SCAN predicts that TaSn2S4Se2 (P-3m1) has a mean density of states in a window of roughly ±0.2 eV centred on EF of 0.239 states/eV per atom.